Calculated properties

SnGeSiN$_4$ (space group Imma); MS0; CBM effective mass: 0.33 m₀
ordered Hg$_{0.25}$Mg$_{0.75}$S$_{0.5}$Se$_{0.5}$ (space group Pmm2); PBEsol; VRH shear modulus G: 15.70 GPa; Hill-averaged Young's modulus: 42.85 GPa; Poisson's ratio ν$_H$ in the Hill approximation: 0.365; longitudinal sound velocity v$_l$ (polycrystalline): 4.228 km s⁻¹; transverse acoustic velocity v$_T$ in polycrystalline form: 1.951 km s⁻¹
HfZnS$_2$O (space group Cc); vdW-DF3-opt2; direction-averaged hole mass m$_h$ (harmonic mean): 0.554 m₀
VTiGe (space group I4/mmm), -0.5% uniaxial strain parallel to [100]; HSEsol; volume: 14.4 Å3/atom
RhInNa$_2$Cl$_6$ (space group R3), at the lattice parameters of Na$_2$LiRhCl$_6$; r2SCAN; total magnetic moment per atom: 0.20 Bohr magnetons per atom
MnCo$_3$Fe$_2$ (space group P4mm); r2SCAN+rVV10; volume: 11.6 Å3/atom
CsBeP (space group P-6m2); LDA; calculated VBM–CBM gap: 0.56 eV
Al3P2Sb (space group I-4m2); PET-MAD-S 1.6+D3(BJ) (machine-learned potential); volume: 22.9 Å3/atom